Computed values

| crystal | system | theory | remark | segregation energy relative to a substitutional site in bulk Ru (negative = favorable segregation) [eV] |
|---|---|---|---|---|
| Ni solute at the (11$\bar{2}$3)[1$\bar{1}$00] symmetrical tilt grain boundary in hcp Ru | solute on the Ru site 1.2 Å away from the interface plane, boundary area of 0.83 nm² per solute atom | r2SCAN | this method missed its lab check | -0.38 |